DFT results

Hf2BiKO6 in Fm-3m was studied in r2SCAN+rVV10, where its volume equals 14 Å^3/atom. SiGe7 in Amm2 was studied in PBE, where its volume equals 23 Å^3/atom.